With r²SCAN+rVV10, we obtain for InMgSi2Te6 (R3, no. 146) a magnetization M of 0.00 μB per atom.

Calculations on Ge2SiN4 (P21/m, no. 11) with r²SCAN yield a magnetization M of 0.00 μB per atom.

With r²SCAN, we obtain for Ag4Pt5B (P31m, no. 157) a magnetization M of 0.00 μB per atom.

With r²SCAN+rVV10, we obtain for Zn11Ni8MgGe4 (Cm, no. 8) a magnetization M of 0.00 μB per atom.

With r²SCAN, we obtain for Bi3LiO8 (P2, no. 3) a magnetization M of 0.00 μB per atom.

Calculations on Zn2Ag2Li2GeSiO8 (P1, no. 1) with HSE06 yield a magnetization M of 0.00 μB per atom.

With r²SCAN, we obtain for Al3Gd2NaSi2O12 (I41/acd, no. 142) (remark: the magnetic order is undecided) a magnetization M of 0.00 μB per atom.

Calculations on ZnNi2MnN (P4/mmm, no. 123) with r²SCAN yield a magnetization M of 0.00 μB per atom.